Computed values

| compound | space group | case | theory | remark | result |
|---|---|---|---|---|---|
| BiRuZr | P-62m, #189 | at 4 GPa | PBEsol | - | density of states within about 0.2 eV of the Fermi level 0.661 states/eV per atom |
| BiGaFe3Y | P-6m2, #187 | - | PBEsol | not the ground state | density of states within about 0.2 eV of the Fermi level 0.931 states/eV per atom; spin polarisation near the Fermi level -13.21 %; largest spin moment on one atom 2.000 μB |
| In6LaLi | P4/mmm, #123 | +3% uniaxial strain along [110] | RPBE | - | density of states within about 0.2 eV of the Fermi level 0.470 states/eV per atom |
| ordered Zr0.5Ti0.5Si2 | F222, #22 | - | AM05 | - | density of states within about 0.2 eV of the Fermi level 0.353 states/eV per atom |
| ordered NiIn0.5Al0.5 | P4/mmm, #123 | - | LDA (VWN) | - | density of states within about 0.2 eV of the Fermi level 0.445 states/eV per atom; mean Fermi velocity 7.011 10⁵ m/s |
| L12 AuFe3 | - | - | r2SCAN | - | density of states within about 0.2 eV of the Fermi level 0.920 states/eV per atom; spin polarisation near the Fermi level -73.56 %; shear modulus (Hill average) 1.86 GPa; Young's modulus (Hill average) 5.55 GPa; elastic constant C11 160.2 GPa; elastic constant C12 153.4 GPa |
| Ta3HfSi4 | Pmm2, #25 | - | PBEsol | - | density of states within about 0.2 eV of the Fermi level 0.408 states/eV per atom |
| ordered Al0.5Ga1.5NSb | Cm, #8 | - | r2SCAN+rVV10 | - | density of states within about 0.2 eV of the Fermi level 0.190 states/eV per atom |
| TiCrN2 | P4/mmm, #123 | - | LDA (VWN) | - | density of states within about 0.2 eV of the Fermi level 0.491 states/eV per atom; mean Fermi velocity 4.208 10⁵ m/s; spin polarisation near the Fermi level 16.95 %; largest spin moment on one atom 2.188 μB |
| ZrIr4Ag | F-43m | - | PBE | - | density of states within about 0.2 eV of the Fermi level 1.085 states/eV per atom |
| indium fluoride | Fm-3m, #225 | on the lattice of BiF3 | PBEsol | - | density of states within about 0.2 eV of the Fermi level 0.049 states/eV per atom |
| CdAuSi | Fmmm, #69 | - | PBEsol | - | density of states within about 0.2 eV of the Fermi level 0.378 states/eV per atom |